DFT results

Formula  Symmetry  Functional  Result
Sr3PdSn3  C2/m, monoclinic  r²SCAN  total DOS at the Fermi energy calculated with SOC 0.35 per eV per atom
Sr2NiCu3As4  P-4m2, tetragonal  r²SCAN  CIE L* 66; a* value 21; colour coordinate b* -1; C* value in CIELAB color space 21
Ag5ZnGa  P4/mmm, tetragonal  r²SCAN  density of states at the Fermi level 0.35 per eV per atom
Sc8CAs3Se3  R-3m, rhombohedral  r²SCAN  density of states at the Fermi level 0.66 per eV per atom